Calculated properties

Crystal  Space group  Case  Theory  d_min(O-Cu) [Å]
Cu  Fm-3m  Rh-O pair (Rh on Cu's site and interstitial O), 108-site supercell, 4.06 Å apart, sharing 1 host neighbour, O beside 6 Cu  r2SCAN  1.96